First-principles data

compound  space group  system  method  remark  calculated widest band gap in the vicinity of the Fermi level [eV]  calculated HOMO-LUMO energy gap ΔEHL [eV]
BaCaPb  Pnma, #62  substitutional indium impurity at the lead site, 1 in 8  HSE06  doubtful  0.307  0.307